Simulation summary

Formula & Symmetry & Theory & Remark & Enthalpy of mixing ΔH_mix from the Amm2 end members Ga2Al2P3As and In2Al2P3As [meV per atom] \\
\hline
In3GaAl4P6As2 & Cm & HSE06 & doubtful: it includes the strain energy of another functional's geometry & 7.888 \\
Al2GaInP3As & Ima2 & PET-OMAD-S (machine-learned potential) & - & 6.255 \\